Calculated properties

BiNa₂SbO₆ (space group #146) by LDA → me* 0.69 mₑ
Hf₂CaBaO₆ (space group #123) by PBEsol → me* 0.47 mₑ
VFeP (space group F-43m) by SCAN → me* 0.47 mₑ
rutile ZnF2 (space group P42/mnm) by PBEsol → me* 0.42 mₑ
CdSiO3 (space group C2/m) by PBE → me* 0.28 mₑ
AlGa₂As₃ (space group #119) by PBEsol → me* 0.05 mₑ
Cd₃Mg₃SeTe₅ (space group #156), sheared by +3% between the [11-20] and [1-100] axes by PBE → me* 0.12 mₑ
ZnGeCS (space group Pmm2) by rev-vdW-DF2 → me* 0.27 mₑ